Q: What does DFT-HSE06 give for P on O's site in α-quartz SiO2 [P3221] (net spin 1 μB at charge +2 and 2 μB at charge +1, in a metastable form at charge +2) (remark: it has rearranged away from the named sites; the spin is unsure; a lower electronic state was found; such energies were too low in their lab check)?
A: The vertical emission energy if radiative (electron capture at charge +2) is 3.38 eV and the vertical photoionization energy (hole release from charge +2) is 4.45 eV.

Task: estimate the ωB97M-V//ωB97X-D3(BJ) result for gaseous SiH2(OMe2) (name: (dimethyl ether)dihydridosilicon) (remark: not checked against measurements).
Answer: vertical ionization energy 7.67 eV, adiabatic ionization energy 6.93 eV, adiabatic electron affinity (the anion is in loosely held pieces) 0.37 eV and anion vertical detachment energy (the anion is in loosely held pieces) 1.20 eV

Task: estimate the r²SCAN+rVV10 result for a •N=Si2 center near the Si3N4 interface with polar Al0.25Ga0.75N surfaces (2.7 Å into the amorphous Si3N4 from interface 1, the metal face, (0001), of Al0.25Ga0.75N against Si3N4, total charge 0, reaction: N• + H2 → N-H + H) (remark: one path at one site in one model; the released atom ends up bonded, not free; not checked against measurements).
Answer: energy of the initial state relative to the neutral dangling bond alone and H2 in the gas 0.60 eV, energy of the transition state relative to the neutral dangling bond alone and H2 in the gas 0.79 eV, energy of the final state relative to the neutral dangling bond alone and H2 in the gas -0.87 eV and reaction energy from separated reactants to separated products -0.08 eV

Task: estimate the rev-vdW-DF2 on r²SCAN+rVV10 geometries result for lone bismuth adatom on suspended monolayer 1H-MoS2 with one oxygen dopant replacing an S atom of the upper face (remark: not checked against measurements; assumes that the spin changes freely).
Answer: barrier to pass through the sheet from where it lands (from above) 7.10 eV and barrier to pass through the sheet from where it lands (from below) 6.94 eV

Task: estimate the harmonic transition-state theory on optB88-vdW//rev-vdW-DF2 result for the surface reaction Ti(HBr)(NH2)Br2_ads → Ti(NH2)Br2_ads + HBr_ads at the N/Ti-terminated (100) surface of TiN (remark: the same calculation in rev-vdW-DF2 missed its lab check on barriers; freeing the products takes more than this barrier; only an estimate, as no saddle converged; a reactant or product has no intact minimum).
Answer: log10 of the forward rate constant in s⁻¹ (200 °C) 10.8, log10 of the forward rate constant in s⁻¹ (300 °C) 11.2 and log10 of the forward rate constant in s⁻¹ (400 °C) 11.4

Q: What does rev-vdW-DF2 give for (3-aminopropyl)triethoxysilane adsorbed on Ru(0001), with a quarter layer of O in hcp hollows (2×2) (coverage 0.57 per nm², intact)?
A: The shortest bond from adsorbate N to surface Ru is 2.25 Å.

Q: What does PBE0-D3(BJ) give for the gas-phase reaction Ru(PhEt)(C4H6) → Ru(C4H6) + PhEt (C4H6: butadiene, PhEt: ethylbenzene) (remark: not checked against measurements)?
A: The bond dissociation enthalpy at 298 K is 301.7 kJ/mol and the reaction entropy at 298 K and 1 bar is 201 J/(mol K).

Q: What does r²SCAN+rVV10 give for a surface Mo atom (bonded to 10 Mo, and to F and B of the adsorbate; 0.1 Å above the adsorbate-free surface's top heavy atom; one of 3 alike) beside intact adsorbed BF3 on adsorbate-free Mo (110) facet (coverage 0.89 per nm²)?
A: The shortest bond length Mo-Mo is 2.70 Å, the longest bond length Mo-Mo is 3.17 Å, the bond length Mo-F (to the adsorbate) is 2.34 Å and the bond length Mo-B (to the adsorbate) is 2.57 Å.

Q: What does DFT-r2SCAN give for a Zn atom (neighbours O at 1.88, 1.94 and 1.97 Å; nearest metal Zn at 2.95 Å; 2.09 Å from the defect) at an O vacancy (charge +1; the missing O was bonded to 1 In, 1 Ga and 1 Zn; nearest metals In at 1.9 Å, Zn at 2.1 Å, Ga at 2.3 Å, In at 3.0 Å and In at 3.4 Å) in InGaZnO4 in the amorphous state (remark: a learned potential made the glass; it may ionize in a larger cell; this form is never the stable one in HSE06)?
A: The net s spin on the atom (in its PAW sphere) is 0.022 electrons, the net p spin on the atom (in its PAW sphere) is 0.024 electrons and the net d spin on the atom (in its PAW sphere) is 0.010 electrons.

Q: What does rev-vdW-DF2//r²SCAN+rVV10 give for Ta(NMe2)5 adsorbed on hydroxylated monoclinic ZrO2(-111), with 4.5 bridging OH per nm² (coverage 0.75 per nm², intact) (remark: not checked against measurements; at best metastable, as a reacted form is lower in r2SCAN+rVV10; a bond of the surface opens)?
A: The adsorption energy (negative if bound) is -1.16 eV.

Task: estimate the transition-state theory on HSE06-D3(BJ)//r²SCAN+rVV10 (no better than guessing on published processes) result for the initial uptake of SnCl4 with no inhibitor on Si(100)-(2×1), with one H on each dimer atom versus amorphous SiO2 with 4.1 OH per nm² (precursor at 10 Pa) (remark: r2SCAN+rVV10 missed its lab check on sticking probabilities; first steps on ideal surfaces, not a film's selectivity; one patch of a glass that a learned potential made; the limits are for a further step that takes 1 s or no time; the slab has a lower form; this approach missed its lab check on selectivity; uptake on H-terminated Si may be too low; uptake on SiO2 may be too low).
Answer: lower limit of log10 of the uptake rate on H-terminated Si over that on SiO2 (250 °C) -6.9, lower limit of log10 of the uptake rate on H-terminated Si over that on SiO2 (400 °C) -5.2, lower limit of log10 of the uptake rate on H-terminated Si over that on SiO2 (550 °C) -5.6, upper limit of log10 of the uptake rate on H-terminated Si over that on SiO2 (250 °C) -4.4, upper limit of log10 of the uptake rate on H-terminated Si over that on SiO2 (400 °C) -3.3 and upper limit of log10 of the uptake rate on H-terminated Si over that on SiO2 (550 °C) -2.5

Task: estimate the PBE0-D3(BJ)/SMD//B3LYP-D4 result for the aqueous cleavage of the Si-N bond of Si(OSi(OH)3)(OH)2-NHSiH3 (a cluster model of nitride with silica on it) by water (helped by H3PO4) (3 further explicit waters, etchant at 1 mol/L, an alternative to the lowest path found, associative path) (remark: this method missed its lab check; ωB97M-V's Si-N barriers are far below those from measured etch rates).
Answer: Gibbs energy barrier at 25 °C (largest rise from the reactants or any minimum reached first) 35.5 kJ/mol

Task: estimate the TASK on r²SCAN+rVV10 geometries result for a short-circuited SrRuO3/PbTiO3/SrRuO3 (001) capacitor with a tetragonal P4mm film and SrO-terminated electrodes (21 cation planes thick, ending in TiO2, cubic perovskite SrRuO3 strained to fit the film, abrupt single-domain model) (remark: not checked against measurements; sensitive to spin; carriers spilled into the film in r2SCAN+rVV10, so barriers and fields reflect a pinned band edge, not the interface).
Answer: out-of-plane electric field in the film (negative if it opposes the polarization) -4.9 MV/cm

Q: What does DFT-HSE06 give for O_Se in 2H-WSe2 [P6_3/mmc] (2H polytype, at the measured lattice, charge 0, C3v symmetry)?
A: The mean distance from O to 3 W neighbours (for the defect's O) is 2.063 Å.

Task: estimate the harmonic transition-state theory on optB88-vdW//rev-vdW-DF2 result for the step in which adsorbed Al(C2H5)3 and adsorbed IrF6 react to give adsorbed Al(C2H5)3F and adsorbed IrF5 on Al/Ir-terminated IrAl(110) (remark: the same calculation in rev-vdW-DF2 missed its lab check on barriers; a bond is so stretched that an adsorbate may be little more than its pieces; the barrier may be far too high, as the path may not begin at the reactant's lowest pose; only an estimate, as no saddle converged).
Answer: log10 of the backward rate constant in s⁻¹ (300 °C, per site at unit coverages) -16.7

Task: estimate the ωB97M-V/SMD//B3LYP-D4 result for the second intermediate in the aqueous cleavage of the Si-H bond of Si(SiH3)(NH2)(OH)-H (a cluster model of silicon with nitrogen) by F⁻ (3 further explicit waters, etchant at 1 mol/L, associative path; at this point: adduct).
Answer: Si-H Wiberg bond order (bond to the leaving group) 0.84, intrinsic atomic orbital charge on the central Si 1.26 e, intrinsic atomic orbital charge on the leaving H -0.23 e and Si-F Wiberg bond order (new bond) 0.45

Q: What does CCSD(T)//ωB97X-D3(BJ) give for dissociative electron attachment to gas-phase MoOF2 yielding MoF2⁻ + O (remark: not checked against measurements; some of this molecule's thresholds have a large triples correction; a ground state's spin is unsure)?
A: The thermochemical threshold energy at 0 K is 5.44 eV.

Q: What does detailed balance with unit sticking on rev-vdW-DF2 give for Ti(CH3)Cl3 adsorbed on the Si-terminated C54 TiSi2(111) surface (remark: this method missed its lab check on binding energies; some starts fell apart, so it may be short-lived)?
A: The log10 of the desorption rate constant in s⁻¹ (200 °C) is 7.0, the log10 of the desorption rate constant in s⁻¹ (300 °C) is 8.9 and the log10 of the desorption rate constant in s⁻¹ (400 °C) is 10.1.

Q: What does LDA on PBEsol geometries give for disorder due to antisite defects in AlY [Cmcm] (long-range order parameter 0.00, where 1 is ordered and 0 random) (remark: even the perfect host changes shape in PBEsol, so it may not keep this structure; the lattice partly rebuilt itself on relaxing; a cell changed shape, which a film might not allow)?
A: The density of states at the Fermi level is 0.86 states/(eV atom) and the energy above the perfect crystal is 0.118 eV/atom.

Task: estimate the rev-vdW-DF2 result for CH2NH2* dissociation to CH2* + NH2* on TaSi2(10-12)-Si (remark: not checked against measurements; the surface itself rearranges).
Answer: reaction energy (each species adsorbed separately) -0.76 eV

Task: estimate the DFT-r2SCAN result for an O atom (bonded to 2 In and 1 Ga at 1.79 to 2.21 Å) in amorphous mixed oxide of indium, gallium and zinc in the atomic proportions 2:2:1 (defect-free, quenched sample 5) (remark: such values missed their lab check; a learned potential made the glass).
Answer: quadrupole coupling C_Q of ¹⁷O 4.03 MHz and field-gradient asymmetry η 0.71

Task: estimate the ωB97M-V/C-PCM//B3LYP-D4 result for the aqueous oxidation of the Si-Ge bond of SiH(GeH3)(OH)-GeH3 (a cluster model of SiGe) by H2O2 (3 further explicit waters, etchant at 1 mol/L, multistep oxidation) (remark: this method missed its lab check).
Answer: Gibbs energy of the reactant complex relative to the separated reactants (25 °C) 31.2 kJ/mol, Gibbs energy of the first intermediate relative to the separated reactants (adduct, 25 °C) 80.0 kJ/mol, Gibbs energy of the second intermediate relative to the separated reactants (adduct, 25 °C) 43.8 kJ/mol, Gibbs energy of the third transition state relative to the separated reactants (Ge-O forms, Si-Ge breaks, O-O breaks and H transfer, 25 °C) 88.1 kJ/mol and Gibbs energy of the product complex relative to the separated reactants (25 °C) -430.5 kJ/mol

Q: What does LAK on r²SCAN geometries give for an O atom (bonded to 3 In and 1 Zn; 2.53 Å from the defect) at an O vacancy (charge 0; the missing O was bonded to 1 In, 1 Ga and 1 Zn; nearest metals Zn at 1.5 Å, Ga at 1.7 Å, In at 2.7 Å, Zn at 3.2 Å and Zn at 3.4 Å) in amorphous mixed oxide of indium, gallium and zinc in the atomic proportions 5:1:6 (remark: such values missed their lab check; a learned potential made the glass; it may ionize in a larger cell)?
A: The quadrupole coupling C_Q of ¹⁷O is 1.47 MHz.

Task: estimate the DFT-HSE06 result for N on O's site in amorphous In-Ga oxide (In:Ga = 2:1) (at an O site originally bonded to In at 2.12 Å, In at 2.15 Å, In at 2.24 Å, In at 2.26 Å) (remark: a learned potential made the glass; not checked against measurements, and a related check on crystals missed; one site in one model).
Answer: reaction energy of filling the O vacancy (negative if favourable) (from ½N2, charge 0 when empty and -1 when filled, Fermi level at the conduction band minimum) 0.24 eV and reaction energy of filling the O vacancy (negative if favourable) (from ½N2, charge +2 when empty and -1 when filled, Fermi level at the conduction band minimum) 0.41 eV

Q: What does ωB97M-V//ωB97X-D3(BJ) give for the reaction AlH(OH2)(g) + e⁻ → AlH⁻(g) + H2O⁺(g) + e⁻ (remark: not checked against measurements; a structure keeps a stray imaginary mode)?
A: The thermochemical threshold energy at 0 K is 12.79 eV.

Q: What does RPBE give for a Si dangling bond (backed by three Si, a centre of the Pb family) near the interface of SiO2/Si0.75Ge0.25(110) strained to Si (0.9 Å into the Si0.75Ge0.25 from interface 1, total charge 0, reaction: Si• + H2 → Si-H + H) (remark: one path at one site in one model; the released atom ends up bonded, not free; the products have a lower arrangement; the same calculation in HSE06 missed its lab check)?
A: The energy of the final state relative to the neutral dangling bond alone and H2 in the gas is 0.70 eV.

Task: estimate the DD-r²SCAN result for Au_i in monoclinic HfO2 (net spin 0 μB at charge +1 and 1 μB at charge 0) (remark: one charge is never the lowest (negative U); such barriers missed their lab check, and real ones can be far lower).
Answer: Marcus capture barrier (electron capture at charge +1) 0.13 eV

Q: What does r²SCAN on r²SCAN+rVV10 geometries give for La in place of Hf paired with a vacancy of O at the 180° domain wall on (100) in polar orthorhombic (Pca21) HfO2 (with the tetragonal pattern reversed and the polar layers in register, charge +1, defect at (0, 0, 0) and (0.25, -0.25, -0.25) of the non-polar parent's cell, 3-fold O site, one defect per 51 Å² of wall, wall moving with oxygen crossing the cation plane) (remark: not checked against measurements; the wall slides freely from some places; uncorrected for its images' field, which can attract the wall)?
A: The highest overall climb for the wall to pass the defect (easier direction) is 1.110 eV and the highest overall climb for the wall to pass the defect (harder direction) is 1.403 eV.

Task: estimate the DFT-r2SCAN result for a Ga atom (bonded to 6 O at 1.88 to 2.17 Å) in amorphous InGaO_x (In/Ga = 1/1) (defect-free, quenched sample 3) (remark: such values missed their lab check; a learned potential made the glass).
Answer: quadrupole coupling C_Q of ⁷¹Ga 23.3 MHz and field-gradient asymmetry η 0.42

Task: estimate the r²SCAN+rVV10 result for a gain peak (mostly the antisymmetric deformation of CH3 bonded to Si) in the infrared difference spectrum (after less before, reacting groups only, field normal to the surface, 20 cm-1 line width) of the step SiH3CH3(g) → SiH2CH3* + H* (at the two atoms of one dimer (bare Si and bare Ge)) on bare silicon (001) surface with a 2×1 reconstruction (2.4 nm² cell) (remark: not checked against measurements; this method's intensities are noisy on Si and Ge, and weak ones by twofold or more; the product may have lower forms).
Answer: infrared intensity gained (per cell, as that of one line of the same height) 4.7 km/mol

Task: estimate the ωB97M-V/SMD//B3LYP-D4 result for the aqueous cleavage of the Si-Si bond of SiH2(OH)-Si(SiH3)3 (a cluster model of silicon) by water (3 further explicit waters, in pure water, direct path with no adduct) (remark: this method missed its lab check).
Answer: Gibbs energy barrier at 25 °C (largest rise from the reactants or any minimum reached first) 71.5 kJ/mol and log10 of the Eyring rate per bond in s⁻¹ (25 °C, in pure water) 0.3

Task: estimate the r²SCAN-D4//ωB97X-D3(BJ) result for the gas-phase ion-pair formation e⁻ + Mo(NtBu)Me → Mo(NtBu)⁺ + CH3⁻ + e⁻ (remark: not checked against measurements).
Answer: thermochemical threshold energy at 0 K 8.77 eV